First-principles data

- diamond cubic elemental silicon (Fd-3m), C-Cr pair (C(Si)–Cr(i)), charge 0, spin 2, about Cs symmetry, nucleus: Si with 1 C at 1.94 Å, 3 Si at 2.33 to 2.48 Å and 1 Cr at 2.56 Å, 2.56 Å from the atom with the most spin, mean of 2 alike: HSE06 (remark: the isotropic part lacks core polarization) isotropic hyperfine constant a(²⁹Si) 5.17 MHz, axial component b of the ²⁹Si hyperfine tensor (A∥ = a + 2b) -0.80 MHz